Relaxed structures from a DFT study of NbF5 adsorbed on Si-terminated NbSi2(10-12) precovered with 9.8 H per nm²

They can include metastable forms and reference structures, such as a clean host or a free molecule. Learned potentials proposed many of the starting structures, and made any amorphous part.

A slab (F5H15Nb28Si60), relaxed in rev-vdW-DF2 with the first 45 atoms held:
108
Lattice="14.3393 0 0 -4.658 10.7008 0 0 0 25" pbc="T T F"
Si 10.837 1.617 6
Si 6.56 2.243 6.037
Si -0.275 5.184 6
Si 9.787 5.81 6.037
Si 2.952 8.751 6
Si -1.325 9.377 6.037
Si 13.782 0.504 6.487
Si 2.67 4.071 6.487
Si 5.897 7.638 6.487
Nb 8.364 0.541 6.881
Si 4.105 1.081 6.863
Nb 11.592 4.108 6.881
Si 7.332 4.648 6.863
Nb 0.479 7.674 6.881
Si 10.559 8.215 6.863
Nb 0.284 2.986 7.313
Nb 3.511 6.553 7.313
Nb 6.738 10.12 7.313
Nb 1.702 0.082 7.744
Nb 4.929 3.648 7.744
Nb 8.156 7.215 7.744
Si 9.119 3.031 7.763
Si -1.993 6.598 7.763
Si 1.234 10.165 7.763
Si 12.238 1.901 8.138
Si 1.126 5.468 8.138
Si 4.353 9.035 8.138
Si 6.803 2.023 8.588
Si 2.526 2.649 8.626
Si 10.03 5.59 8.588
Si 5.753 6.216 8.626
Si -1.082 9.157 8.588
Si 8.981 9.783 8.626
Si 9.748 0.911 9.076
Si -1.364 4.478 9.076
Si 1.863 8.045 9.076
Nb 4.331 0.947 9.47
Si 0.071 1.487 9.451
Nb 7.558 4.514 9.47
Si 3.298 5.054 9.451
Nb 10.785 8.081 9.47
Si 6.525 8.621 9.451
Nb 10.589 3.393 9.901
Nb -0.523 6.96 9.901
Nb 2.704 10.526 9.901
Nb 11.998 0.493 10.307
Si 5.086 3.435 10.329
Nb 0.894 4.056 10.301
Si 8.309 7.013 10.326
Nb 4.115 7.628 10.287
Si -2.813 10.567 10.33
Si 8.22 2.286 10.693
Si 11.455 5.859 10.704
Si 0.324 9.428 10.7
Si 2.716 2.409 11.214
Si 12.84 3.054 11.189
Si 5.929 6.004 11.232
Si 1.722 6.613 11.183
Si 9.166 9.553 11.204
Si 4.967 10.193 11.164
Si 8.965 4.882 11.647
Si 5.681 1.346 11.728
Si -2.189 8.462 11.688
Nb 0.278 1.356 12.007
Nb 3.503 4.935 12.027
Si 10.476 1.844 12.128
Si -0.638 5.409 12.131
Nb 6.722 8.477 12.081
Si 2.547 8.997 12.099
Nb 6.596 3.81 12.446
Nb 3.324 0.205 12.516
Nb 9.823 7.354 12.489
Nb 0.102 7.954 12.846
Si 12.228 0.192 12.92
Nb 7.962 0.827 12.86
Si 1.128 3.747 12.909
Nb 11.219 4.387 12.853
Si 4.244 7.325 12.89
Si 4.178 2.744 13.159
Si 7.516 6.276 13.159
Si -3.681 9.909 13.19
Si 8.917 3.163 13.473
Si -2.186 6.717 13.496
Si 1.008 10.286 13.51
Si 4.872 9.518 13.654
Si 12.845 2.357 13.775
Si 1.719 5.958 13.757
H 6.84 7.635 13.829
H 8.926 6.504 14.029
H -2.185 9.995 14.017
H 3.56 1.556 14.062
H 6.862 5.167 14.104
H 10.046 8.708 14.062
H 1.28 7.528 14.233
H 9.127 0.362 14.264
H 12.371 3.918 14.253
H 6.695 0.412 14.442
H 9.936 3.964 14.437
H -1.16 7.515 14.448
H 5.244 9.259 15.137
H 13.116 2.105 15.233
H 1.979 5.687 15.214
F 4.958 6.931 16.034
F 2.947 8.592 16.153
Nb 4.638 8.521 17.003
F 6.5 8.684 17.194
F 4.5 10.379 17.243
F 4.16 7.863 18.67

A slab (F5H15Nb28Si60), relaxed in rev-vdW-DF2 with the first 45 atoms held:
108
Lattice="14.3393 0 0 -4.658 10.7008 0 0 0 25" pbc="T T F"
Si 10.837 1.617 6
Si 6.56 2.243 6.037
Si -0.275 5.184 6
Si 9.787 5.81 6.037
Si 2.952 8.751 6
Si -1.325 9.377 6.037
Si 13.782 0.504 6.487
Si 2.67 4.071 6.487
Si 5.897 7.638 6.487
Nb 8.364 0.541 6.881
Si 4.105 1.081 6.863
Nb 11.592 4.108 6.881
Si 7.332 4.648 6.863
Nb 0.479 7.674 6.881
Si 10.559 8.215 6.863
Nb 0.284 2.986 7.313
Nb 3.511 6.553 7.313
Nb 6.738 10.12 7.313
Nb 1.702 0.082 7.744
Nb 4.929 3.648 7.744
Nb 8.156 7.215 7.744
Si 9.119 3.031 7.763
Si -1.993 6.598 7.763
Si 1.234 10.165 7.763
Si 12.238 1.901 8.138
Si 1.126 5.468 8.138
Si 4.353 9.035 8.138
Si 6.803 2.023 8.588
Si 2.526 2.649 8.626
Si 10.03 5.59 8.588
Si 5.753 6.216 8.626
Si -1.082 9.157 8.588
Si 8.981 9.783 8.626
Si 9.748 0.911 9.076
Si -1.364 4.478 9.076
Si 1.863 8.045 9.076
Nb 4.331 0.947 9.47
Si 0.071 1.487 9.451
Nb 7.558 4.514 9.47
Si 3.298 5.054 9.451
Nb 10.785 8.081 9.47
Si 6.525 8.621 9.451
Nb 10.589 3.393 9.901
Nb -0.523 6.96 9.901
Nb 2.704 10.526 9.901
Nb 11.998 0.494 10.308
Si 5.084 3.435 10.329
Nb 0.894 4.057 10.302
Si 8.309 7.013 10.328
Nb 4.114 7.625 10.282
Si -2.812 10.565 10.329
Si 8.216 2.288 10.69
Si 11.457 5.858 10.706
Si 0.327 9.426 10.701
Si 2.717 2.41 11.213
Si 12.843 3.058 11.171
Si 5.927 6.003 11.23
Si 1.724 6.618 11.184
Si 9.166 9.552 11.203
Si 4.963 10.188 11.181
Si 8.967 4.879 11.647
Si 5.679 1.348 11.728
Si -2.189 8.463 11.689
Nb 0.28 1.354 12.006
Nb 3.502 4.936 12.028
Si 10.462 1.843 12.114
Si -0.634 5.409 12.137
Nb 6.714 8.475 12.087
Si 2.56 8.999 12.111
Nb 6.597 3.809 12.446
Nb 3.32 0.207 12.517
Nb 9.824 7.354 12.489
Nb 7.964 0.83 12.848
Nb 0.102 7.956 12.85
Si 12.224 0.167 12.923
Si 1.135 3.739 12.91
Nb 11.218 4.385 12.859
Si 4.252 7.34 12.878
Si 4.177 2.745 13.16
Si 7.52 6.275 13.152
Si -3.683 9.908 13.195
Si 8.916 3.16 13.48
Si -2.186 6.718 13.499
Si 1.008 10.291 13.504
Si 12.797 2.362 13.664
Si 1.705 5.953 13.751
H 6.836 7.629 13.829
Si 4.904 9.511 13.761
H 8.927 6.505 14.028
H -2.189 9.998 14.021
H 3.558 1.558 14.063
H 6.867 5.167 14.103
H 10.04 8.707 14.063
H 9.147 0.395 14.232
H 1.281 7.536 14.236
H 12.357 3.884 14.275
H 6.699 0.406 14.441
H 9.931 3.969 14.438
H -1.162 7.519 14.45
H 13.193 2.118 15.145
H 1.964 5.685 15.209
H 5.108 9.218 15.222
F 10.826 1.538 16.118
F 8.144 10.53 16.113
Nb 12.495 1.462 17.014
F 12.388 3.33 17.185
F 0.012 1.591 17.266
F 11.952 0.874 18.688

A slab (F5H15Nb28Si60), relaxed in rev-vdW-DF2 with the first 45 atoms held:
108
Lattice="14.3393 0 0 -4.658 10.7008 0 0 0 25" pbc="T T F"
Si 10.837 1.617 6
Si 6.56 2.243 6.037
Si -0.275 5.184 6
Si 9.787 5.81 6.037
Si 2.952 8.751 6
Si -1.325 9.377 6.037
Si 13.782 0.504 6.487
Si 2.67 4.071 6.487
Si 5.897 7.638 6.487
Nb 8.364 0.541 6.881
Si 4.105 1.081 6.863
Nb 11.592 4.108 6.881
Si 7.332 4.648 6.863
Nb 0.479 7.674 6.881
Si 10.559 8.215 6.863
Nb 0.284 2.986 7.313
Nb 3.511 6.553 7.313
Nb 6.738 10.12 7.313
Nb 1.702 0.082 7.744
Nb 4.929 3.648 7.744
Nb 8.156 7.215 7.744
Si 9.119 3.031 7.763
Si -1.993 6.598 7.763
Si 1.234 10.165 7.763
Si 12.238 1.901 8.138
Si 1.126 5.468 8.138
Si 4.353 9.035 8.138
Si 6.803 2.023 8.588
Si 2.526 2.649 8.626
Si 10.03 5.59 8.588
Si 5.753 6.216 8.626
Si -1.082 9.157 8.588
Si 8.981 9.783 8.626
Si 9.748 0.911 9.076
Si -1.364 4.478 9.076
Si 1.863 8.045 9.076
Nb 4.331 0.947 9.47
Si 0.071 1.487 9.451
Nb 7.558 4.514 9.47
Si 3.298 5.054 9.451
Nb 10.785 8.081 9.47
Si 6.525 8.621 9.451
Nb 10.589 3.393 9.901
Nb -0.523 6.96 9.901
Nb 2.704 10.526 9.901
Nb 11.996 0.487 10.293
Si 5.08 3.439 10.336
Nb 0.887 4.061 10.309
Si 8.307 7.01 10.333
Nb 4.116 7.606 10.27
Si -2.805 10.579 10.33
Si 8.213 2.283 10.69
Si 11.459 5.849 10.691
Si 0.338 9.429 10.7
Si 2.711 2.42 11.206
Si 12.847 3.043 11.198
Si 1.726 6.617 11.185
Si 9.141 9.57 11.242
Si 4.945 10.168 11.211
Si 5.945 5.991 11.26
Si 8.971 4.898 11.642
Si -2.134 8.455 11.644
Si 5.712 1.337 11.684
Nb 3.504 4.933 12.003
Nb 0.278 1.342 12.083
Si 10.432 1.869 12.068
Si -0.632 5.397 12.132
Nb 6.717 8.473 12.071
Si 2.587 9.002 12.109
Nb 9.853 7.362 12.42
Nb 3.372 0.228 12.493
Nb 6.574 3.795 12.532
Nb 0.114 7.957 12.845
Si 12.079 0.209 12.91
Nb 7.958 0.842 12.892
Si 1.121 3.766 12.929
Nb 11.189 4.371 12.857
Si 4.249 7.308 12.907
Si -3.597 9.826 13.145
Si 4.22 2.783 13.179
Si 7.546 6.305 13.161
Si 8.887 3.17 13.525
Si -2.177 6.714 13.463
Si 1.03 10.277 13.503
Si 4.808 9.527 13.662
H 0.38 0.494 13.821
Si 12.819 2.304 13.798
Si 1.742 5.944 13.784
H 6.731 7.576 13.818
H 5.737 2.859 14.01
H -2.191 10.067 14.022
H 3.611 1.589 14.064
H 6.896 5.153 14.083
H 10.087 8.714 14.099
H 12.314 3.851 14.268
H 1.257 7.502 14.258
H 8.882 1.727 14.38
H -1.167 7.527 14.426
H 6.715 0.367 14.454
H 9.914 3.963 14.466
H 2.028 5.694 15.238
H 13.094 2.062 15.255
F 5.314 7.428 16.036
F 3.036 8.786 16.177
F 6.623 9.72 16.262
Nb 4.841 9.186 16.587
F 9.02 0.31 16.673
F 4.896 8.819 18.416

A slab (F5H15Nb28Si60), relaxed in rev-vdW-DF2 with the first 45 atoms held:
108
Lattice="14.3393 0 0 -4.658 10.7008 0 0 0 25" pbc="T T F"
Si 10.837 1.617 6
Si 6.56 2.243 6.037
Si -0.275 5.184 6
Si 9.787 5.81 6.037
Si 2.952 8.751 6
Si -1.325 9.377 6.037
Si 13.782 0.504 6.487
Si 2.67 4.071 6.487
Si 5.897 7.638 6.487
Nb 8.364 0.541 6.881
Si 4.105 1.081 6.863
Nb 11.592 4.108 6.881
Si 7.332 4.648 6.863
Nb 0.479 7.674 6.881
Si 10.559 8.215 6.863
Nb 0.284 2.986 7.313
Nb 3.511 6.553 7.313
Nb 6.738 10.12 7.313
Nb 1.702 0.082 7.744
Nb 4.929 3.648 7.744
Nb 8.156 7.215 7.744
Si 9.119 3.031 7.763
Si -1.993 6.598 7.763
Si 1.234 10.165 7.763
Si 12.238 1.901 8.138
Si 1.126 5.468 8.138
Si 4.353 9.035 8.138
Si 6.803 2.023 8.588
Si 2.526 2.649 8.626
Si 10.03 5.59 8.588
Si 5.753 6.216 8.626
Si -1.082 9.157 8.588
Si 8.981 9.783 8.626
Si 9.748 0.911 9.076
Si -1.364 4.478 9.076
Si 1.863 8.045 9.076
Nb 4.331 0.947 9.47
Si 0.071 1.487 9.451
Nb 7.558 4.514 9.47
Si 3.298 5.054 9.451
Nb 10.785 8.081 9.47
Si 6.525 8.621 9.451
Nb 10.589 3.393 9.901
Nb -0.523 6.96 9.901
Nb 2.704 10.526 9.901
Nb 11.998 0.495 10.313
Si 5.083 3.435 10.329
Nb 0.893 4.057 10.298
Si 8.309 7.015 10.328
Nb 4.114 7.625 10.282
Si -2.812 10.563 10.329
Si 8.216 2.287 10.69
Si 11.457 5.858 10.707
Si 0.326 9.426 10.702
Si 2.717 2.41 11.212
Si 12.841 3.059 11.169
Si 5.927 6.004 11.23
Si 1.723 6.617 11.186
Si 9.166 9.552 11.202
Si 4.963 10.189 11.182
Si 8.969 4.881 11.645
Si 5.676 1.35 11.73
Si -2.188 8.463 11.69
Nb 0.282 1.355 11.996
Nb 3.499 4.933 12.028
Si 10.463 1.844 12.112
Si -0.633 5.41 12.136
Nb 6.715 8.477 12.091
Si 2.56 8.998 12.112
Nb 6.595 3.811 12.445
Nb 3.318 0.208 12.519
Nb 9.824 7.356 12.491
Si 12.231 0.176 12.937
Nb 7.962 0.83 12.852
Si 1.129 3.734 12.904
Nb 11.222 4.385 12.861
Si 4.253 7.331 12.876
Nb 0.103 7.955 12.851
Si 4.172 2.745 13.165
Si 7.52 6.276 13.151
Si -3.681 9.908 13.193
Si 8.915 3.161 13.471
Si -2.185 6.719 13.501
Si 1.005 10.291 13.505
Si 12.83 2.374 13.668
Si 1.698 5.943 13.754
H 6.835 7.629 13.832
Si 4.884 9.5 13.756
H 8.927 6.505 14.028
H -2.194 10.006 14.027
H 3.551 1.556 14.063
H 6.867 5.168 14.102
H 10.041 8.703 14.056
H 9.147 0.397 14.234
H 1.282 7.529 14.236
H 12.371 3.891 14.276
H 6.697 0.406 14.442
H 9.933 3.961 14.438
H -1.16 7.519 14.452
H 13.156 2.11 15.16
H 1.951 5.671 15.212
H 5.086 9.21 15.219
F 1.354 2.353 15.898
F 0.007 0.138 16.117
Nb -0.128 1.831 16.951
F -0.609 3.645 17.032
F 12.45 1.383 17.431
F 0.729 1.548 18.572

A slab (F5H15Nb28Si60), relaxed in rev-vdW-DF2 with the first 45 atoms held:
108
Lattice="14.3393 0 0 -4.658 10.7008 0 0 0 25" pbc="T T F"
Si 10.837 1.617 6
Si 6.56 2.243 6.037
Si -0.275 5.184 6
Si 9.787 5.81 6.037
Si 2.952 8.751 6
Si -1.325 9.377 6.037
Si 13.782 0.504 6.487
Si 2.67 4.071 6.487
Si 5.897 7.638 6.487
Nb 8.364 0.541 6.881
Si 4.105 1.081 6.863
Nb 11.592 4.108 6.881
Si 7.332 4.648 6.863
Nb 0.479 7.674 6.881
Si 10.559 8.215 6.863
Nb 0.284 2.986 7.313
Nb 3.511 6.553 7.313
Nb 6.738 10.12 7.313
Nb 1.702 0.082 7.744
Nb 4.929 3.648 7.744
Nb 8.156 7.215 7.744
Si 9.119 3.031 7.763
Si -1.993 6.598 7.763
Si 1.234 10.165 7.763
Si 12.238 1.901 8.138
Si 1.126 5.468 8.138
Si 4.353 9.035 8.138
Si 6.803 2.023 8.588
Si 2.526 2.649 8.626
Si 10.03 5.59 8.588
Si 5.753 6.216 8.626
Si -1.082 9.157 8.588
Si 8.981 9.783 8.626
Si 9.748 0.911 9.076
Si -1.364 4.478 9.076
Si 1.863 8.045 9.076
Nb 4.331 0.947 9.47
Si 0.071 1.487 9.451
Nb 7.558 4.514 9.47
Si 3.298 5.054 9.451
Nb 10.785 8.081 9.47
Si 6.525 8.621 9.451
Nb 10.589 3.393 9.901
Nb -0.523 6.96 9.901
Nb 2.704 10.526 9.901
Nb 11.995 0.488 10.322
Si 5.086 3.429 10.336
Nb 0.886 4.05 10.282
Si 8.301 7.021 10.33
Nb 4.11 7.607 10.29
Si -2.797 10.569 10.328
Si 8.227 2.27 10.717
Si 11.459 5.855 10.697
Si 0.32 9.439 10.712
Si 2.708 2.414 11.229
Si 12.834 3.05 11.175
Si 5.932 5.998 11.227
Si 1.741 6.606 11.177
Si 9.188 9.541 11.173
Si 4.949 10.204 11.228
Si 8.991 4.895 11.616
Si 5.746 1.287 11.656
Si -2.18 8.469 11.684
Nb 0.297 1.351 11.987
Nb 3.478 4.885 12.099
Si -0.657 5.435 12.098
Nb 6.756 8.479 12.112
Si 2.575 8.993 12.08
Si 10.451 1.819 12.204
Nb 3.347 0.21 12.526
Nb 6.616 3.807 12.503
Nb 9.828 7.361 12.496
Nb 0.106 7.946 12.834
Si 12.34 0.434 12.881
Nb 7.944 0.837 12.931
Si 1.009 3.771 12.874
Nb 11.253 4.41 12.862
Si 4.263 7.212 12.915
Si 4.309 2.703 13.146
Si 7.533 6.274 13.14
Si -3.664 9.908 13.174
Si 8.962 3.237 13.431
Si -2.19 6.736 13.509
Si 1.038 10.26 13.545
Si 4.663 9.387 13.583
H 7.419 9.726 13.595
Si 13.041 2.576 13.804
H 3.615 4.044 13.847
Si 1.652 5.937 13.762
H 6.775 7.576 13.829
H 5.743 2.891 14.007
H 8.915 6.507 14.04
H -2.185 10.009 14.028
H 3.674 1.586 14.096
H 6.843 5.146 14.064
H 10.027 8.735 14.059
H 1.341 7.576 14.195
H 12.392 4.069 14.307
H 9.967 3.996 14.437
H -1.147 7.519 14.448
F 7.998 1.136 15.246
H 13.336 2.276 15.244
H 1.855 5.657 15.226
F 10.599 0.723 15.691
F 2.87 9.336 16.09
Nb 4.408 10.428 16.185
F 5.47 9.03 16.833
F 8.688 0.583 17.81

A slab (F5H15Nb28Si60), relaxed in rev-vdW-DF2 with the first 45 atoms held:
108
Lattice="14.3393 0 0 -4.658 10.7008 0 0 0 25" pbc="T T F"
Si 10.837 1.617 6
Si 6.56 2.243 6.037
Si -0.275 5.184 6
Si 9.787 5.81 6.037
Si 2.952 8.751 6
Si -1.325 9.377 6.037
Si 13.782 0.504 6.487
Si 2.67 4.071 6.487
Si 5.897 7.638 6.487
Nb 8.364 0.541 6.881
Si 4.105 1.081 6.863
Nb 11.592 4.108 6.881
Si 7.332 4.648 6.863
Nb 0.479 7.674 6.881
Si 10.559 8.215 6.863
Nb 0.284 2.986 7.313
Nb 3.511 6.553 7.313
Nb 6.738 10.12 7.313
Nb 1.702 0.082 7.744
Nb 4.929 3.648 7.744
Nb 8.156 7.215 7.744
Si 9.119 3.031 7.763
Si -1.993 6.598 7.763
Si 1.234 10.165 7.763
Si 12.238 1.901 8.138
Si 1.126 5.468 8.138
Si 4.353 9.035 8.138
Si 6.803 2.023 8.588
Si 2.526 2.649 8.626
Si 10.03 5.59 8.588
Si 5.753 6.216 8.626
Si -1.082 9.157 8.588
Si 8.981 9.783 8.626
Si 9.748 0.911 9.076
Si -1.364 4.478 9.076
Si 1.863 8.045 9.076
Nb 4.331 0.947 9.47
Si 0.071 1.487 9.451
Nb 7.558 4.514 9.47
Si 3.298 5.054 9.451
Nb 10.785 8.081 9.47
Si 6.525 8.621 9.451
Nb 10.589 3.393 9.901
Nb -0.523 6.96 9.901
Nb 2.704 10.526 9.901
Nb 11.998 0.494 10.306
Si 5.083 3.435 10.328
Nb 0.894 4.058 10.302
Si 8.308 7.014 10.326
Nb 4.114 7.626 10.281
Si -2.814 10.566 10.331
Si 8.219 2.287 10.691
Si 11.457 5.859 10.704
Si 0.328 9.426 10.701
Si 2.715 2.41 11.213
Si 12.839 3.054 11.19
Si 5.926 6.004 11.228
Si 1.724 6.618 11.184
Si 9.16 9.553 11.204
Si 4.963 10.192 11.18
Si 8.969 4.88 11.644
Si 5.681 1.349 11.726
Si -2.184 8.461 11.683
Nb 0.276 1.357 12.007
Nb 3.502 4.936 12.027
Si 10.472 1.846 12.123
Si -0.635 5.408 12.131
Nb 6.713 8.477 12.084
Si 2.563 8.998 12.113
Nb 6.596 3.812 12.444
Nb 3.325 0.207 12.514
Nb 9.825 7.355 12.489
Si 12.218 0.19 12.921
Nb 7.964 0.832 12.853
Si 1.131 3.74 12.91
Nb 11.219 4.388 12.852
Si 4.255 7.335 12.876
Nb 0.103 7.956 12.851
Si 7.514 6.274 13.142
Si 4.179 2.745 13.158
Si -3.674 9.915 13.177
Si 8.916 3.165 13.473
Si -2.185 6.716 13.493
Si 1.009 10.291 13.502
Si 1.703 5.951 13.749
Si 12.84 2.35 13.776
H 6.834 7.624 13.825
Si 4.898 9.51 13.752
H 8.94 6.511 14.021
H 10.049 8.687 14.038
H -2.185 9.993 14.014
H 3.562 1.557 14.062
H 6.873 5.168 14.103
H 9.147 0.403 14.237
H 1.278 7.532 14.239
H 12.37 3.912 14.253
H 6.699 0.408 14.441
H 9.933 3.969 14.438
H -1.16 7.518 14.445
H 13.112 2.098 15.236
H 1.97 5.686 15.208
H 5.096 9.215 15.215
F 8.064 8.956 15.926
F 10.861 7.055 16.439
F -3.881 9.614 16.712
F 8.33 6.51 16.785
Nb 9.376 8.079 16.913
F 9.165 8.266 18.736

A slab (F5H15Nb28Si60), relaxed in rev-vdW-DF2 with the first 45 atoms held:
108
Lattice="14.3393 0 0 -4.658 10.7008 0 0 0 27.5" pbc="T T F"
Si 10.837 1.617 6
Si 6.56 2.243 6.037
Si -0.275 5.184 6
Si 9.787 5.81 6.037
Si 2.952 8.751 6
Si -1.325 9.377 6.037
Si 13.782 0.504 6.487
Si 2.67 4.071 6.487
Si 5.897 7.638 6.487
Nb 8.364 0.541 6.881
Si 4.105 1.081 6.863
Nb 11.592 4.108 6.881
Si 7.332 4.648 6.863
Nb 0.479 7.674 6.881
Si 10.559 8.215 6.863
Nb 0.284 2.986 7.313
Nb 3.511 6.553 7.313
Nb 6.738 10.12 7.313
Nb 1.702 0.082 7.744
Nb 4.929 3.648 7.744
Nb 8.156 7.215 7.744
Si 9.119 3.031 7.763
Si -1.993 6.598 7.763
Si 1.234 10.165 7.763
Si 12.238 1.901 8.138
Si 1.126 5.468 8.138
Si 4.353 9.035 8.138
Si 6.803 2.023 8.588
Si 2.526 2.649 8.626
Si 10.03 5.59 8.588
Si 5.753 6.216 8.626
Si -1.082 9.157 8.588
Si 8.981 9.783 8.626
Si 9.748 0.911 9.076
Si -1.364 4.478 9.076
Si 1.863 8.045 9.076
Nb 4.331 0.947 9.47
Si 0.071 1.487 9.451
Nb 7.558 4.514 9.47
Si 3.298 5.054 9.451
Nb 10.785 8.081 9.47
Si 6.525 8.621 9.451
Nb 10.589 3.393 9.901
Nb -0.523 6.96 9.901
Nb 2.704 10.526 9.901
Nb 11.998 0.493 10.306
Si 5.084 3.435 10.329
Nb 0.895 4.059 10.304
Si 8.307 7.015 10.329
Nb 4.115 7.626 10.282
Si -2.813 10.567 10.331
Si 8.219 2.287 10.69
Si 11.456 5.859 10.704
Si 0.327 9.426 10.701
Si 2.715 2.411 11.215
Si 12.838 3.053 11.19
Si 5.928 6.005 11.228
Si 1.723 6.618 11.187
Si 9.165 9.554 11.209
Si 4.962 10.192 11.181
Si 8.968 4.881 11.646
Si 5.68 1.348 11.729
Si -2.187 8.462 11.689
Nb 0.278 1.357 12.006
Nb 3.504 4.936 12.027
Si 10.47 1.845 12.12
Si -0.64 5.411 12.126
Nb 6.713 8.477 12.088
Si 2.563 8.996 12.115
Nb 6.596 3.812 12.446
Nb 3.323 0.207 12.515
Nb 9.824 7.353 12.489
Nb 0.103 7.955 12.85
Si 12.213 0.196 12.921
Nb 7.963 0.83 12.851
Si 1.119 3.748 12.913
Nb 11.218 4.385 12.852
Si 4.257 7.331 12.877
Si 7.517 6.275 13.15
Si 4.178 2.745 13.159
Si -3.68 9.914 13.193
Si 8.916 3.162 13.47
Si -2.184 6.715 13.495
Si 1.009 10.289 13.503
Si 12.857 2.344 13.781
Si 1.713 5.939 13.759
H 6.837 7.631 13.832
Si 4.887 9.5 13.756
H 8.922 6.499 14.028
H -2.183 9.996 14.019
H 3.548 1.561 14.061
H 6.853 5.167 14.098
H 10.045 8.712 14.063
H 9.15 0.397 14.232
H 12.371 3.895 14.25
H 1.278 7.511 14.237
H 6.699 0.402 14.443
H 9.937 3.956 14.438
H -1.157 7.51 14.45
H 13.125 2.098 15.242
H 1.992 5.688 15.22
H 5.088 9.212 15.22
F 4.946 6.505 16.747
F 4.501 4.558 18.46
Nb 4.662 6.433 18.58
F 4.818 8.31 18.658
F 2.95 6.541 19.277
F 6.106 6.25 19.724
